DFT results

formula & symmetry & case & method & cell volume per atom [Å3/atom] \\
\hline
Cd2Ga2O5 & R3m & - & MACE-MPA-0 (machine-learned potential) & 13.1 \\
Ga$_2$S$_2$Te & Cc, #9 & - & SCAN+rVV10 & 25.3 \\
Ca$_2$Rh$_3$Co & R$\bar{3}$m, #166 & - & r2SCAN+rVV10 & 17.0 \\
Al$_6$As$_5$Sb & C222, #21 & at 3 GPa & PET-OMAD-S+D3(BJ) (machine-learned potential) & 22.3 \\